First-principles data

the gas-phase reaction ZrF4(NH3) → ZrF4 + NH3 by ωB97M-V//PBE0-D3(BJ) (remark: not checked against measurements) → bond dissociation enthalpy at 298 K 93.4 kJ/mol, Gibbs energy of reaction at 298 K and 1 bar 56 kJ/mol, Gibbs energy of reaction at 500 K and 1 bar 29 kJ/mol, Gibbs energy of reaction at 700 K and 1 bar 3 kJ/mol
gas-phase reaction ReCp(CO)2(py) → ReCp(CO)2 + pyridine, py: pyridine by r²SCAN-D4//PBE0-D3(BJ) (remark: not checked against measurements) → bond dissociation enthalpy at 298 K 192.8 kJ/mol
gas-phase reaction Cu(tfac)2 → Cu(tfac) + tfac, tfac: trifluoroacetylacetonato by PBE0-D3(BJ) (remark: not checked against measurements) → bond dissociation enthalpy at 298 K 310.7 kJ/mol, reaction entropy at 298 K and 1 bar 213 J/(mol K)
gas-phase reaction SnMe3(Me-amd) → SnMe3 + Me-amd, Me-amd: N,N'-dimethylacetamidinato by ωB97M(2)//PBE0-D3(BJ) (remark: not checked against measurements) → bond dissociation enthalpy at 298 K 314.7 kJ/mol
gas-phase reaction ZnEt2(NHMe2) → ZnEt2 + HNMe2 by ωB97M(2)//PBE0-D3(BJ) (remark: not checked against measurements) → bond dissociation enthalpy at 298 K 44.9 kJ/mol
gas-phase reaction SnMe3(acac) → SnMe3 + acac, acac: acetylacetonato by ωB97M(2)//PBE0-D3(BJ) (remark: not checked against measurements) → bond dissociation enthalpy at 298 K 324.5 kJ/mol
gas-phase reaction GaMe2Cl → GaMeCl + Me by ωB97M(2)//PBE0-D3(BJ) (remark: not checked against measurements) → bond dissociation enthalpy at 298 K 319.0 kJ/mol
gas-phase reaction Ga(EtCp)3 → Ga(EtCp)2 + EtCp by ωB97M-V//PBE0-D3(BJ) (remark: not checked against measurements) → bond dissociation enthalpy at 298 K 253.5 kJ/mol, Gibbs energy of reaction at 298 K and 1 bar 187 kJ/mol, Gibbs energy of reaction at 500 K and 1 bar 139 kJ/mol, Gibbs energy of reaction at 700 K and 1 bar 91 kJ/mol